molybdenum disilicide [P6222], C40 structure, uniaxial tension along [0001], all other stress components relaxed / r²SCAN (remark: treated as a metal, though r2SCAN gives it a small gap) / separation of the neighboring silicon atoms pulled apart most under tensile loading to 0% strain: 2.549 Å / separation of the neighboring silicon atoms pulled apart most under tensile loading to 1% strain: 2.567 Å / separation of the neighboring silicon atoms pulled apart most under tensile loading to 2.5% strain: 2.594 Å / separation of the neighboring silicon atoms pulled apart most under tensile loading to 5% strain: 2.639 Å / separation of the neighboring silicon atoms pulled apart most under tensile loading to 7.5% strain: 2.685 Å / separation of the neighboring silicon atoms pulled apart most under tensile loading to 10% strain: 2.731 Å